Calculations on NiZrF₆ (space group Fm-3m, no. 225) (under biaxial strain of +1.5% in the (001) plane) with PBE0-1/3 yield a maximum site-projected spin moment of 1.841 μB, an elastic strain energy of 4.941 meV per atom and a half-trace of the in-plane stress tensor (compression negative) of 3.146 GPa.
Calculations on CoZnSb (space group F-43m, no. 216) with DFT (PBEsol) yield a near-Fermi-level density of states (DOS, window half-width ≈ 0.2 eV) of 0.719 states/eV per atom, an average Fermi velocity of 5.502 10⁵ m/s, a G_VRH of 42.32 GPa, a Hill Young's modulus E_H of 114.0 GPa, a C11 of 175.4 GPa and a C12 of 98.51 GPa.
With BLYP, we obtain for Pd₂Ni (space group I4/mmm, no. 139) (+1% uniaxial deformation along [001]) a magnetization M of 0.5 μB/atom.
With HSE06 hybrid DFT, we obtain for Zn2Si (space group Fm-3m) a C44 of 42.21 GPa, a Voigt-Reuss-Hill Poisson ratio ν_VRH of 0.306, a v_L (polycrystal) of 4.869 km/s, a transverse acoustic velocity v_T in polycrystalline form of 2.575 km/s and an elastic Debye temperature θ_D of 332.0 K.
Calculations on Mg2HgZn2Te5 (space group R3m) with DFT (PBEsol) yield a lowest ω_opt(Γ) (< 0 if imaginary) of 16.63 cm^-1.
With r2SCAN meta-GGA, we obtain for MgHgS₂ (space group Pmc2₁, no. 26) a lowest ω_opt(Γ) (< 0 if imaginary) of 24.08 cm^-1, an average lattice thermal conductivity at 300 K of 1.895 W/mK and a lattice thermal conductivity (κ_xx + κ_yy + κ_zz)/3 at 300 K with one isotope per element of 1.923 W/mK.
Calculations on Ti₂W₃S₄Se₆ (space group P3m1, no. 156) with rVV10 yield a lowest ω_opt(Γ) (< 0 if imaginary) of 13.17 cm^-1.
With r2SCAN+D3(BJ), we obtain for BiSeI (space group P6₃mc, no. 186) a hole effective mass m_h* harmonically averaged over directions of 1.163 m_0.
Calculations on In5PAs4 (space group I-4m2) with DFT (PBEsol) yield a V/N of 28 Å3/atom.
With HSE06 hybrid DFT, we obtain for ZrSi₂O₆ (space group Cm, no. 8) (cell parameters taken from ZrTi₂O₆) a theoretical electronic band gap of 4.8 eV.
With DFT-LDA, we obtain for 3R-AgInO₂ (+1.2% uniaxial deformation along [1-100]) a lowest ω_opt(Γ) (< 0 if imaginary) of 78.27 cm^-1.
Calculations on YScS4 (space group P-1) with DFT (PBEsol) yield a formation energy of -1.7 eV/atom.
Calculations on V₃CrB₈ (space group P6/mmm, no. 191) with HSE06 hybrid DFT yield a formation energy of -0.7 eV/atom.
Calculations on Mg5S4Te (space group I-4) with AM05 yield a formation energy of -1.2 eV/atom.
With optPBE-vdW, we obtain for ScNiSi (space group P-62m, no. 189) a formation energy of -0.8 eV/atom.
Calculations on NiAlGe (space group F-43m, no. 216) with optB88-vdW yield a V/N of 15 Å3/atom.
With mBEEF, we obtain for Pd₄S (space group P-42₁c, no. 114) (+2.4% uniaxial deformation along [100]) a near-Fermi-level density of states (DOS, window half-width ≈ 0.2 eV) of 0.522 states/eV per atom.
With DFT (PBEsol), we obtain for CuPt₇Ge₂ (space group Cm, no. 8) (remark: without LO-TO splitting) a highest-frequency Γ mode without LO–TO splitting of 269 cm^-1.
Calculations on GaGe₂Sb (space group I-42d, no. 122) (under 3 GPa) with r2SCAN meta-GGA yield a V/N of 25 Å3/atom.
With sX-LDA, we obtain for InSc₃SeTe₅ (space group R3m, no. 160) a theoretical smallest direct gap of 1.351 eV.
Calculations on CSi₃ (space group P-6m2, no. 187) (under biaxial strain of +2.25% in the (0001) plane) with HSE06 hybrid DFT yield a lowest ω_opt(Γ) (< 0 if imaginary) of 86.89 cm^-1.
Calculations on Ga₂AlN₂Sb (space group P3m1, no. 156) with DFT (PBEsol) yield a near-Fermi-level density of states (DOS, window half-width ≈ 0.4 eV) of 0.188 states/eV per atom.
With HLE17, we obtain for Ga₂Se₃ (space group Cm, no. 8) a theoretical electronic band gap of 1.1 eV. In experiments on Ga2Se3 (phase not stated), the band gap is 1.9 eV.
Calculations on MnTe2 (space group P-3m1) with rVV10 yield a formation energy of -0.2 eV/atom. As measured, MnTe2 (cubic, Pa-3) has a formation enthalpy of -123.4 kJ/mol (298 K).